DFT results

Formula & Space group & System & Method & Remark & Result \\
\hline
BaRhO$_{6}$I & P312 & (11$\bar{2}$0) surface plane, thickness t = 5.2 Å & DFT-LDA & doubtful: it includes the strain energy of another functional's geometry & surface energy σ 0.62 J/m^2 \\
Cu$_{2}$CdGeSTe$_{3}$ & Cm & (010) surface plane, thickness t = 12.7 Å & BEEF-vdW & - & valence band maximum below the vacuum level 5.20 eV \\
La$_{2}$AsSe & P4/mmm & V$_{\mathrm{La}}^{0}$ center (next to 2 As and 4 Se), 32 atoms per supercell & DFT (PBEsol) & - & near-Fermi-level density of states (DOS, window half-width ≈ 0.4 eV) 0.332 states/eV per atom \\
Co4InSe8 & I-4m2 & P substituting for Se (3-fold site), 1 in 16 & HSE06 hybrid DFT & - & substitution energy 0.41 eV \\
ordered InSe$_{0.125}$S$_{0.875}$ & Pm & P$_{\mathrm{S}}$ center (site 1 of 7), sublattice concentration 1/14 & r2SCAN meta-GGA & - & substitution energy 2.32 eV \\
ordered ScTe$_{0.5}$Se$_{0.5}$ & P$\bar{6}$m2 & (11$\bar{2}$0) surface plane, thickness t = 9.7 Å & v2-sregTM & - & work function 3.41 eV \\
MoRuAl & I4mm & (110) surface, 4.2 Å film & DFT-LDA & doubtful: it includes the strain energy of another functional's geometry & surface energy σ 2.82 J/m^2 \\
Sn6GeO8 & P63mc & - & HSE06 hybrid DFT & - & calculated maximum gap around the Fermi energy 2.662 eV; calculated E$_{LUMO}$ − E$_{HOMO}$ 2.662 eV \\